Compound & Space group & Case & experiment & Method & Remark & Result \\
\hline
pyrite-type osmium disulfide & - & - & optical gap 2.0 eV (pyrite, polycrystal) & HSE06 & - & calculated band gap 0.7 eV \\
HgCd$_5$S$_5$Se & No. 157 & - & - & PET-OMat-S (machine-learned potential) & - & c$_{44}$ 14.44 GPa; ν (Hill average) 0.354 \\
NbMoCN & P3m1 & O substituting for C, 11.1% O & - & PBE & - & unit cell dimension a 2.966 Å; length of lattice vector c 5.534 Å; average distance from the impurity site to the 6 nearest atoms 2.241 Å; relative change in volume per atom 0.213 % \\
NaBaIn3P4 & P-43m & - & - & LDA & doubtful: it includes the strain energy of another functional's geometry & formation energy from the elements -0.2 eV atom⁻¹ \\
B20 osmium monosilicide & - & - & band gap 0.34 eV (direct) & revPBE & - & calculated band gap 0.5 eV \\
Mn2AsPO8 & Amm2 & - & - & PBE & - & crystal density 4.079 g/cm³; mean nearest-neighbour (NN) spacing 1.675 Å; unit cell dimension a 6.532 Å; length of lattice vector b 5.427 Å; length of lattice vector c 7.895 Å; mean separation ⟨d⟩ between phosphorus and its 4 closest neighbors 1.560 Å \\
ordered Hf$_{0.5}$Zr$_{0.5}$C(100) & No. 129 & film 8.2 angstroms in thickness & - & PBEsol & - & density of states within about 0.2 eV of the Fermi energy 0.418 states/eV per atom \\
Ti$_2$CN(110) & No. 123 & film 10.7 angstroms in thickness & - & PBE & - & mean nearest-neighbour (NN) spacing 2.079 Å; film thickness measured between the outermost atomic centers 8.706 Å; min. internuclear distance 2.002 Å \\
D019 SnTi$_3$(0001) & No. 194 & film 4.7 angstroms in thickness & - & PBE & - & density of states within about 0.2 eV of the Fermi energy 1.997 states/eV per atom \\
GeSi$_5$(100) & No. 119 & 5.8 Å thick hydrogen-passivated film & - & HSE06@PBE & - & calculated minimum direct energy gap 2.191 eV \\
aluminum nitride & - & slab model of the (110) surface, slab thickness of about 9 Å & - & PBEsol & - & electron affinity χ 3.5 eV \\
tungsten disulfide & - & neutral S vacancy defect (VS) in a sheet, 36-atom host supercell & - & PBEsol & - & calculated max. energy gap near E$_F$ 1.401 eV; calculated energy separation between the highest filled and lowest empty states 1.401 eV \\